At the PBEsol level, the band of the umbrella of CH3 bonded to Si (3 modes per cell) at the reacting site before the step O-SiMe3* + AlMe3 → O-AlMe2* + SiMe4 (earlier: SiMe3(NMe2) binds at O-H and loses NMe2 as HNMe2) on OH-terminated α-cristobalite SiO₂(101) with 4.9 single Si-OH groups per nm² (computational cell 1.6 nm² in area) (remark: not checked against measurements; rough, from few k-points) shows an integrated IR absorption intensity per cell, summed over both in-plane polarisations of 99 km/mol.
According to harmonic transition-state theory on rev-vdW-DF2, the dissociation of adsorbed CF₂ into adsorbed CF and F on Mo(110) (remark: this method missed its lab check on barriers; no saddle, as the path falls straight to the products) has a base-10 logarithm of the forward reaction rate constant in s⁻¹ at 200 °C of 12.2, a base-10 logarithm of the forward reaction rate constant in s⁻¹ at 300 °C of 12.2, a base-10 logarithm of the forward reaction rate constant in s⁻¹ at 400 °C of 12.3 and a log10 of the reverse rate coefficient in s⁻¹ per surface site at 300 °C, for unit coverages of the reacting species of -8.3.
At the r2SCAN on HSE06 geometries level, the Sn–Mn complex (Sn_Ga–Mn_Ga) in α-GaN (charge 0, spin 5/2, about C1 symmetry, nucleus: Ga with 4 N at 1.90 to 1.98 Å, 3.23 Å from the atom with the most spin, the lower in isotropic coupling's size of 2 such) shows a ⁶⁹Ga nuclear quadrupole coupling eQV_zz/h of 15.4 MHz and an integrated spin magnetization in the atom's Voronoi volume of 0.010 electrons.
According to transition-state theory on PBEsol with r2SCAN+rVV10's prefactor, a single W adatom on the Ta_0.75Ru_0.25 top layer of Ta(110) (remark: not checked against measurements; the added element's arrangement is assumed) has an adatom hop rate per path along the easy diffusion direction at 25 °C of 3.7e-17 s⁻¹, an adatom hop rate per path along the easy diffusion direction at 100 °C of 2.5e-11 s⁻¹, an adatom hop rate per path along the easy diffusion direction at 250 °C of 0.00011 s⁻¹ and an adatom hop rate per path along the easy diffusion direction at 400 °C of 0.53 s⁻¹.